Computed values

We ran DFT (PBEsol) on Sc2CoCGe (C2/m) and found that its density of states N(E) averaged over approximately E_F ± 0.2 eV is 0.587 states/eV per atom. We ran DFT (PBEsol) on MnNbO3 (R-3c) (ferromagnetic) and found that its density of states N(E) averaged over approximately E_F ± 0.2 eV is 0.357 states/eV per atom, its degree of spin polarisation around E_F is -56.57 % and its largest on-site spin moment is 4.201 μB.